Calculated properties

Formula, System, Method, Remark, Result
cluster of 6 Co atoms on the bare monoclinic WO₃(001) surface, "lowest-energy isomer identified, without surface reaction", rev-vdW-DF2, the same calculation in r2SCAN+rVV10 missed its lab check; an atom lies within the surface, excess energy per atom relative to the bulk metal 1.41 eV; Eb/n relative to isolated gas-phase atoms (positive = bound) 3.76 eV; dissociation energy into adsorbed 4-atom and 2-atom clusters 0.03 eV; dissociation energy into adsorbed 3-atom and 3-atom clusters 0.68 eV
3-atom Pd cluster on TiN(111) capped by 1 ML O occupying the N sites of the following layer, "lowest-energy isomer identified, without surface reaction", r²SCAN+rVV10, this method missed its lab check; this method wrongly makes the bulk metal magnetic; an idealized termination, excess energy per atom relative to the bulk metal 2.27 eV
a 5-atom Mo cluster on bare monoclinic ZrO2(-111), "lowest form found, unreacted with the surface", rev-vdW-DF2, the same calculation in r2SCAN+rVV10 missed its lab check, excess energy per atom relative to the bulk metal 2.32 eV; Eb/n relative to isolated gas-phase atoms (positive = bound) 4.44 eV; dissociation energy into adsorbed 3-atom and 2-atom clusters 2.98 eV
2-atom Pt cluster on β-Si₃N₄(101̄0) with 4.5 NH₂ and 4.5 NH per nm², "lowest-energy isomer identified, without surface reaction", DFT-PBEsol, the same calculation in r2SCAN+rVV10 missed its lab check; may include a change of the surface itself; a lower flat form between the capping groups may have been missed, excess energy per atom relative to the bulk metal 2.83 eV
a 3-atom Nb cluster on bare monoclinic HfO2(-111), "lowest form found, unreacted with the surface", r²SCAN+rVV10, this method missed its lab check, excess energy per atom relative to the bulk metal 2.24 eV; Eb/n relative to isolated gas-phase atoms (positive = bound) 4.52 eV
Re_5 on clean GaN(101̄0), "lowest-energy isomer identified, without surface reaction", rev-vdW-DF2, "the same calculation in r2SCAN+rVV10 missed its lab check; a larger cell may hold a lower, longer shape", excess energy per atom relative to the bulk metal 2.62 eV; Eb/n relative to isolated gas-phase atoms (positive = bound) 5.46 eV
a 4-atom Pd cluster on monolayer 1T-SnS2, "lowest form found, unreacted with the surface", r²SCAN+rVV10, this method missed its lab check; rests on an intact structure that is metastable against reacting with the surface; this method wrongly makes the bulk metal magnetic; the flat form isn't level, excess energy per atom relative to the bulk metal 1.12 eV
"a 4-atom Nb cluster on Si(111), with one CH3 on each top Si atom", "lowest form found, unreacted with the surface", r²SCAN+rVV10, this method missed its lab check; rests on an intact structure that is metastable against reacting with the surface, excess energy per atom relative to the bulk metal 3.51 eV; Eb/n relative to isolated gas-phase atoms (positive = bound) 3.25 eV; dissociation energy into adsorbed 2-atom and 2-atom clusters 4.61 eV
"SiO₂(101)-supported Ni_2 (α-cristobalite phase, 2.4 –OSiMe3 and 2.4 –OH per nm² of surface)", "lowest-energy isomer identified, without surface reaction", r²SCAN+rVV10, this method missed its lab check; an atom lies within the surface; rests on an intact structure that is metastable against reacting with the surface, excess energy per atom relative to the bulk metal 2.97 eV; Eb/n relative to isolated gas-phase atoms (positive = bound) 1.88 eV
"a 3-atom Co cluster on Ge(100)-(2×1), with one H on each dimer atom", "lowest form found, including any reaction with the surface", DFT-PBEsol, "the same calculation in r2SCAN+rVV10 missed its lab check; an atom lies within the surface; it reacts with the surface, and a lower structure may well be missing", excess energy per atom relative to the bulk metal 1.50 eV; Eb/n relative to isolated gas-phase atoms (positive = bound) 4.32 eV